Q: What does r²SCAN give for Y8CN3 (space group R-3m, No. 166)?
A: The net spin moment is 0.00 μ_B/atom.

Q: What does r2SCAN+rVV10 give for Ti5Te4 (space group I4/m, No. 87)?
A: The net spin moment is 0.00 μ_B/atom.